{"compound": "WZrO4", "space_group": "P4/mmm", "method": "GGA-PBEsol", "density of states within about 0.4 eV of the Fermi level [states/eV per atom]": 0.559}
{"compound": "C3Ta2Zr", "space_group": "C2/m, No. 12", "method": "r²SCAN", "density of states within about 0.4 eV of the Fermi level [states/eV per atom]": 0.270, "energy relative to the Immm order [meV/atom]": -10.73}
{"compound": "NbW3SSe7", "space_group": "P3m1", "system": "-1% uniaxial strain along [1-100]", "method": "PBE+D3(BJ)", "density of states within about 0.4 eV of the Fermi level [states/eV per atom]": 0.221, "energy relative to the unstrained cell [meV/atom]": 1.173, "uniaxial stress, positive in tension [GPa]": -1.801}
{"compound": "TaV5CN5", "space_group": "P3m1", "method": "GGA-PBEsol", "density of states within about 0.4 eV of the Fermi level [states/eV per atom]": 0.706}